First-principles data

Q: What does optB88-vdW give for Mg3Hf3NiPd5 (Cmm2) (remark: doubtful: it includes the strain energy of another functional's geometry)?
A: The formation enthalpy is -0.67 eV/atom.

Q: What does DFT (r2SCAN) give for trigonal Rh2Ga2Ge (P-3m1)?
A: The formation enthalpy is -0.51 eV/atom.